Calculated properties

Task: estimate the SCAN result for Heusler ScAu2Al.
Answer: average DOS within approximately ±0.2 eV of the Fermi level 0.415 states/eV per atom and Fermi-surface average of vF 7.885 10⁵ m/s

Task: estimate the r2SCAN result for BaZnAl3 (space group I4mm).
Answer: average DOS within approximately ±0.2 eV of the Fermi level 0.329 states/eV per atom, isotropically averaged Drude plasma energy 4.509 eV, Drude ħω_p (ab-plane component) 4.962 eV, ωp ∥ c 3.429 eV, ρ0λ averaged over transport directions 18.60 10⁻¹⁶ Ω m² and in-plane ρ0 × λ (⊥ c) 16.29 10⁻¹⁶ Ω m²

Task: estimate the r2SCAN+rVV10 result for Cd4SSeTe2 (space group No. 25).
Answer: average DOS within approximately ±0.2 eV of the Fermi level 0.229 states/eV per atom

Task: estimate the TASK result for SrPt5 (space group No. 191).
Answer: average DOS within approximately ±0.2 eV of the Fermi level 0.538 states/eV per atom